HSE06 run on α-quartz SiO2 [P3221, #154], Ga–N complex (Ga(Si)–N(O)), in its lowest form at each charge (remark: depends on the cell's size; not checked against measurements) finished: relaxation volume in charge state +1 with the Fermi level at the valence band maximum = -5.6 Å3, relaxation volume in charge state +1 with the Fermi level at the conduction band minimum = 11.2 Å3
r²SCAN run on zinc blende GaAs [F-43m, #216], N–Te complex (N(As)–Te(As)), charge +1 (remark: such values missed their lab check; one k-point can split like atoms by about 0.3 eV) finished: initial-state As 3d BE shift vs. the perfect crystal (avg. of 2 atoms, 4.4 Å from defect center) = 0.20 eV, initial-state As 3d BE shift vs. the perfect crystal (avg. of 2 atoms, 5.1 Å from defect center) = 0.16 eV, initial-state As 3d BE shift vs. the perfect crystal (avg. of 2 atoms, 5.2 Å from defect center) = 0.17 eV, As 3d XPS binding energy shift from the pristine host (initial-state approximation, one atom 5.9 Å away from the defect center) = 0.15 eV
r2SCAN+rVV10 on rescaled r2SCAN geometries run on TiSi2 [Cmcm], Ar trapped at a vacancy of Ti (remark: not checked against measurements; the lowest interstitial has a host atom off its site, which may take a high barrier to reach; the small cell strains the interstitial, raising its energy) finished: common logarithm of the vacancy content per matrix atom that puts half of the Ar in Ar–vacancy complexes at 100 °C = -57.8, common logarithm of the vacancy content per matrix atom that puts half of the Ar in Ar–vacancy complexes at 400 °C = -32.0, common logarithm of the vacancy content per matrix atom that puts half of the Ar in Ar–vacancy complexes at 800 °C = -20.0
LAK on r2SCAN geometries run on amorphous oxide of Ga and Zn in the atomic ratio 1:2, Zn atom (bonded to 4 O at 1.95 to 2.02 Å), defect-free, quenched sample 6 (remark: such values missed their lab check; a learned potential made the glass) finished: nuclear quadrupole coupling constant C_Q of ⁶⁷Zn = 22.4 MHz
rev-vdW-DF2 run on bare tetragonal W2N(001), of the β-Mo2N type, ordered monolayer of the amine C8H19N (R-NH2 → RNH2*, R = octyl) (remark: not checked against measurements; the uncoated surface has a lower, rebuilt form; a small difference, which magnifies errors) finished: differential reaction energy per molecule from 3.64 to 5.46 molecules/nm² (negative = favorable) = -1.6 eV
HSE06 on r2SCAN geometries run on a-InGaZnO (In:Ga:Zn = 1:1:2), In atom (bonded to 5 O; 2.83 Å from the defect) at interstitial H (charge +1; as a hydroxyl; nearest metals Ga at 2.5 Å, Zn at 2.6 Å, Ga at 2.7 Å, In at 2.7 Å and In at 2.8 Å) (remark: such values missed their lab check, which had only other elements; a learned potential made the glass; includes a lasting rearrangement of the glass) finished: ¹¹⁵In quadrupolar coupling constant C_Q = 236 MHz
harmonic transition-state theory on optB88-vdW//rev-vdW-DF2 run on reaction AlH(EtCp)* → AlH* + (EtCp)* on Al-terminated Ni2Al3(10-11) (remark: the same calculation in rev-vdW-DF2 missed its lab check on barriers) finished: log10 of the forward rate coefficient in s⁻¹ at 200 °C = 9.1, log10 of the forward rate coefficient in s⁻¹ at 300 °C = 9.7, log10 of the forward rate coefficient in s⁻¹ at 400 °C = 10.1, log10 of the reverse rate constant in s⁻¹ at 300 °C, per site at unit coverages = 3.0
optB88-vdW//rev-vdW-DF2 run on the reaction Ta(NH)I4* + H* → Ta(NH)I3* + HI* on N-terminated ε-TaN(10-11) (remark: this method puts whole depositions too far uphill; a pose with a barely broken bond is lower) finished: reaction energy with each species adsorbed separately = 2.21 eV
r2SCAN ΔSCF on r2SCAN+rVV10 geometries run on bare α-Al2O3(1-102), Si atom (bonded to 3 C and Cl) of intact adsorbed SiMe3Cl, coverage 0.82 per nm² (remark: its lab check passed, but had no case like this; at best metastable, as a reacted form is lower) finished: Si 2p3/2 core-level binding energy (CLBE, from the surface's pre-adsorption vacuum level, aligned to one measured peak) = 106.94 eV
G0W0@ωB97X-D3(BJ)//ωB97X-D3(BJ) run on gaseous AlMe2(acac), name: (acetylacetonato)dimethylaluminium (remark: not checked against measurements) finished: electron binding energy of occupied level 14, numbered downward from the highest with degenerate levels taken together = 15.5 eV, electron binding energy of occupied level 15, numbered downward from the highest with degenerate levels taken together = 15.8 eV, electron binding energy of occupied level 16, numbered downward from the highest with degenerate levels taken together = 16.9 eV, electron binding energy of occupied level 17, numbered downward from the highest with degenerate levels taken together = 17.4 eV, electron binding energy of occupied level 18, numbered downward from the highest with degenerate levels taken together = 18.9 eV, electron binding energy of occupied level 19, numbered downward from the highest with degenerate levels taken together = 19.9 eV
PBEsol on r2SCAN+rVV10 geometries run on a free-standing (001) film of 6 cation layers cut from polar orthorhombic (Pca21) HfO2, polar axis c, with 1 H2O taken up on each face per 26 Å² cell, faces named by its polarization as cut (remark: not checked against measurements; the film left that phase as it relaxed, and what it became depends on the search; sensitive to the arrangement of H) finished: vacuum level difference between the polar faces (positive minus negative) = -0.45 eV
PBEsol on r2SCAN+rVV10 geometries run on perovskite cell of 8 BaTiO3 units with co-substitution of 1 Ti by Zn and 2 Ba by La, lowest arrangement found, stress-free, space group Cm, pseudocubic axes a ≤ b ≤ c (remark: not checked against measurements) finished: average BEC of Ti along a = 6.48 e, average Z*bb(Ti) = 6.05 e, mean Ti Born charge Z* parallel to the c axis = 6.05 e, average BEC of Zn along a = 2.85 e, average Z*bb(Zn) = 2.90 e, mean Zn Born charge Z* parallel to the c axis = 2.90 e
rev-vdW-DF2 run on decomposition of surface-bound CH3OH to surface-bound CH3O and H on Mo(110) with 4.5 coadsorbed N(CH3)2 per nm², 1.12 nm² cell (remark: the layer rearranges into a higher form than its reference, and a lower one may exist) finished: TS O···H distance (bond cleavage) = 1.15 angstrom, imaginary frequency of the transition state (magnitude, rigid slab) = 773 cm^-1, net charge on the adsorbate at the saddle point (Bader partitioning) = -0.36 e, change in forward activation energy on including zero-point energy = -0.16 eV
RPBE run on InP [P63mc, #186], wurtzite structure, in shear on (0001) along [1-100], other stresses relaxed (remark: the same calculation in r2SCAN missed its lab check) finished: τ_ideal (true shear stress, first peak) = 5.27 GPa
PBEsol on HSE06 geometries run on 4H-SiC, Ca incorporated on the Si sublattice, 4H polytype, charge -1, spin 1/2, on the quasi-cubic site of Si, about Cs symmetry, nucleus: Si with 4 C at 1.85 to 1.89 Å, 4.44 Å from the atom with the most spin, mean of 2 alike (remark: rough, as it's sensitive to the k-mesh; the isotropic part lacks core polarization) finished: ²⁹Si isotropic hyperfine coupling constant = -0.85 MHz, ²⁹Si anisotropic hyperfine parameter b (with A∥ = a + 2b) = -2.44 MHz
ωB97M-V//r2SCAN+rVV10 with a CCSD(T) cluster correction run on H-terminated Ge(111), reaction GeH3SiH3(g) + H* → SiH3* + GeH4(g) (exchange with a surface group; the two bonds swap partners) at a surface Ge atom, 1.25 nm² cell (remark: not checked against measurements) finished: adsorption energy before reaction (negative if bound) = -0.27 eV, reaction energy ΔE, separated reactants → separated products = -0.31 eV, E(adsorbed products) − E(separated reactants), before desorption = -0.51 eV, desorption energy E_des (gaseous product) = 0.20 eV